Co2 Ni3 (space group Cmmm, #65) by BEEF-vdW => total magnetic moment per atom 1.08 μB per atom
C52H62Si2 (space group P-1, #2), at a pressure of 3 GPa by M05-2X => calculated band-gap energy 2.34 eV
Ga1 In1 Li1 Na1 S4 (space group P1, #1) by PBEsol => heat of formation -0.86 eV per atom
TiCoGa2 (space group Cmcm) by PBEsol => heat of formation -0.46 eV per atom
La1 Ni2 S4 (space group I41/a, #88) by HSE06 => total magnetic moment per atom 0.14 μB per atom
CrCu2 (space group I4/mmm) by HSE06 => heat of formation 0.17 eV per atom
pyrite-type SiN2, biaxial ε∥ = +2.4%, (001) plane by PBEsol => elastic strain energy 20.02 meV per atom, mean in-plane stress σ∥ (positive = tensile) 17.51 GPa
Ag1 Cd2 Cu3 S8 Si2 (space group C2, #5) by HSE06 => calculated minimum direct band gap 2.241 eV